| crystal | case | functional | result |
|---|---|---|---|
| otherwise clean GaSb(110) | reaction AsH2* + H* → AsH* + H2(g) (elimination from an adsorbed fragment; the group's H leaves with the other site's H) at two bonded surface atoms (Ga-AsH2 and Sb-H), 1.58 nm² cell | r²SCAN+rVV10 | Bader net atomic charge on the reacting Sb atom, transition state -0.24 e; Bader net atomic charge on the reacting As atom, transition state 0.12 e |
| clean (110)-oriented GaAs surface | reaction Ga(CH3)3(g) → Ga(CH3)2* + CH3* (dissociative adsorption; Ga(CH3)2 goes to the Sb atom and CH3 to the Ga atom) at two bonded surface atoms (bare Ga and bare Sb), surface cell area 1.35 nm² | r²SCAN+rVV10 | Bader net atomic charge on the reacting Sb atom, transition state -0.54 e; Bader net atomic charge on the reacting C atom, transition state -0.48 e |